Computed values

When CuCo2Ti3 in #164 is calculated with EAM (force field), the Voigt–Reuss–Hill shear modulus is 31.16 GPa, the E_Hill is 86.27 GPa, the single-crystal elastic constant C11 is 212.1 GPa, the single-crystal elastic constant C12 is 94.39 GPa, the single-crystal elastic constant C13 is 66.54 GPa and the single-crystal elastic constant C33 is 239.7 GPa.
We ran SevenNet-0 (machine-learned potential) on FePtNi in C2 and found that its Voigt–Reuss–Hill shear modulus is 37.80 GPa, its E_Hill is 105.2 GPa, its ν_H is 0.392, its isotropic aggregate V_P is 3.990 km/s, its transverse sound velocity v_t of the polycrystalline aggregate is 1.681 km/s and its Debye temperature from elastic wave velocities is 241.9 K.